Calculations on Cu(i) in orthorhombic antimony trisulfide with r2SCAN+rVV10 yield a shortest Cu–S bond length, q = +3 of 2.29 angstrom, a shortest Cu–S bond length, q = +1 of 2.22 angstrom, a shortest Cu–S bond length, q = -1 of 2.20 angstrom and a shortest Cu–S bond length, q = -3 of 2.22 angstrom.